Calculated properties

vdW-DF3-opt2 gives CaPtO3 (Cmcm, No. 63) a magnetic moment of 0.00 μB/atom.

r2SCAN predicts that Ho3Mg3RhGa2 (P-62m, No. 189) (remark: 4f moments left out) has a magnetic moment of 0.00 μB/atom.

HSE06 gives LiBa2AgBi2 (P-6m2) a magnetic moment of 0.00 μB/atom.

r2SCAN predicts that Na3In(PO4)2 (C2/m) has a magnetic moment of 0.00 μB/atom.